Within DFT (PBEsol), YCa2SbO6 [R3, rhombohedral] is found to have a Debye temperature (elastic) of 530.5 K.

Within HSE06 hybrid DFT, Zr2Sn [Cmmm, orthorhombic] is found to have a Debye temperature (elastic) of 306.9 K.

Within DFT (PBEsol), BeZnGeSiAs4 [I-4, tetragonal] is found to have a Debye temperature (elastic) of 380.9 K.

Within DFT (PBEsol), Ni2CuAl [P4/mmm, tetragonal] is found to have a Debye temperature (elastic) of 511.1 K.

Within DFT (PBEsol), TaNb2Ti2Mo [Cmmm] is found to have a Debye temperature (elastic) of 290.6 K.

Within PET-OMat-S (machine-learned potential), ZrNiCuAl [P-6m2, hexagonal] is found to have a Debye temperature (elastic) of 402.9 K.

ordered HfTa0.5Nb0.5C2 [Cmmm, orthorhombic] was studied in DFT (PBEsol), where its Debye temperature (elastic) equals 610.8 K.

Within HSE06 hybrid DFT, Zr2InZn [P4/mmm, tetragonal] is found to have a Debye temperature (elastic) of 276.6 K.